First-principles data

Within r2SCAN+rVV10, Sn6PTe3Se2 in C2/m is found to have a DOS-weighted average of E − E_F over occupied Te 5s states of -11.41 eV, a number of electrons in occupied 5p states per Te atom of 4.3, a DOS-weighted average of E − E_F over occupied Te 5p states of -2.93 eV, a number of electrons in occupied 4p states per Se atom of 4.5 and a DOS-weighted average of E − E_F over occupied Se 4p states of -3.31 eV. Bi2Te7Cl8 in P-1 was studied in r2SCAN+rVV10, where its effective mass of electrons along the crystallographic a axis equals 0.39 mₑ and its m_e* at 5° from c equals 31 mₑ. Within r2SCAN meta-GGA, AlZn2Pd4Y in R-3m is found to have a CIE L* of 81, a redness (a*) of 3, a b* value of 18 and a CIE 1976 a,b chroma of 19. MnBi2Ba3O9 in P-3m1 was studied in r2SCAN+U, where its principal EFG component V_zz at the Bi site equals -2.60 ×10²¹ V/m², its Bi quadrupolar asymmetry parameter η_Q equals 0.68, its absolute value of the nuclear quadrupole coupling constant of bismuth equals 26.5 MHz, its highest NQR transition frequency for Bi equals 4.26 MHz, its principal EFG component V_zz at the Mn site equals -1.33 ×10²¹ V/m² and its Mn quadrupolar asymmetry parameter η_Q equals 0.31. Co6YGe6 in Immm was studied in r2SCAN meta-GGA, where its plasma energy ħω_p equals 2.09 eV, its Fermi-surface rms average of v_F equals 3.31 ×10⁵ m/s, its electrical resistivity times electron MFP equals 39.1 ×10⁻¹⁶ Ω m², its smallest intraband plasma frequency equals 1.49 eV, its maximum plasma frequency equals 2.68 eV and its ρλ product along the best axis equals 25.0 ×10⁻¹⁶ Ω m². Cu3La5 in P4/mmm was studied in r2SCAN meta-GGA, where its enthalpy of formation equals -0.1 eV/atom. V2CdO4 in I4_1/a was studied in HSE06 hybrid DFT, where its calculated band gap E_g equals 2.8 eV. Li2TlReBr8 in P-1 was studied in r2SCAN+rVV10, where its calculated minimum direct band gap equals 0.25 eV and its bandgap calculated with spin–orbit coupling (SOC) equals 0.17 eV.